| Crystal | Symmetry | Functional | Volume [Å³/atom] |
|---|---|---|---|
| LiCoCr4S8 | F-43m | DFT (r2SCAN) | 17.5 |
| CuPd2Te2 | C2 | r2SCAN+rVV10 | 20.6 |
| TiSn3Sb5 | Pmmm | r2SCAN+rVV10 | 27.1 |
| Zn4BeTe5 | R3m | HSE06+D3 | 26.3 |
| CaCo3Cu5 | Imm2 | DFT (r2SCAN) | 13.4 |
| Ag3RuCl6 | P2/m | r2SCAN+rVV10 | 20.9 |
| Al2MoTe4 | R-3m | r2SCAN+rVV10 | 29.7 |
| PdTiS2 | C2/m | r2SCAN+rVV10 | 16.9 |
| BiTi2O5 | P-1 | r2SCAN+U+rVV10 | 12.8 |
| CoNi2Zn2P2S2 | R-3m | r2SCAN+rVV10 | 15.3 |
| SrCu2Ni2F12 | Pn-3 | r2SCAN+U | 12.9 |
| Ni4Si3B | Pm | DFT (r2SCAN) | 11.0 |